Simulation summary

VPtTe4 [#10], P = 8 GPa / r2SCAN+rVV10 / density of states within about 0.2 eV of the Fermi level: 0.398 states/eV per atom / spin polarisation near the Fermi level: 24.71 % / largest spin moment on one atom: 1.788 μB
Ta2NbCN2 [#6], +2.25% strain applied along the [010] axis / r2SCAN meta-GGA / density of states within about 0.2 eV of the Fermi level: 0.215 states/eV per atom / energy relative to the unstrained cell: 11.07 meV/atom / uniaxial stress, positive in tension: 13.18 GPa